Calculated properties

CCHCC on Cu(111) was studied in r²SCAN+rVV10//rev-vdW-DF2 (remark: the same calculation in rev-vdW-DF2 missed its lab check), where its formation energy w.r.t. CH$_{4}$(g) + H$_{2}$(g) equals 8.31 eV.

the gas-phase dissociative electron attachment e⁻ + tBuCl → tBu + Cl⁻ (parent molecule: tert-butyl chloride) was studied in r²SCAN-D4//ωB97X-D3(BJ) (remark: not checked against measurements), where its thermodynamic threshold (T = 0 K) equals -0.19 eV.

Within r²SCAN ΔSCF on r²SCAN+rVV10 geometries, a Si atom (in H5Si2; bonded to 3 H and Si) of reacted Si2H6 (split into H5Si2 (on O) and H (on Al)) on clean α-Al$_{2}$O$_{3}$(0001) surface (areal coverage of 0.73 per square nanometer) (remark: its lab check passed, but had no case like this; other products may be lower) is found to have an E$_{B}$(Si 2p3/2) (adsorbate-free surface E$_{vac}$ = 0, calibrated to one experimental line) of 106.23 eV.

Within LAK with a full core hole on r²SCAN geometries, an O atom (neighbours Ga at 1.82 Å (which has 4 O), Zn at 1.95 Å (5 O), Zn at 2.00 Å (4 O)) in amorphous In-Ga-Zn-O (In:Ga:Zn = 5:1:3) (defect-free, melt-quenched sample 4, broadened by 1 eV, energy scale aligned to the experimental peak of ZnO) (remark: such values missed their lab check; a learned potential made the glass) is found to have an O K-edge absorption onset at a cross section of 0.25 Mb of 531.92 eV, an intensity-weighted mean energy of the O K-edge absorption (528–548 eV) of 538.57 eV, an O K-edge XAS peak position (1st of 3 peaks) of 534.2 eV, a photon energy of O K-edge absorption peak 2 of 3 of 537.2 eV and an oxygen K-edge NEXAFS peak position (3rd peak out of 3) of 542.6 eV.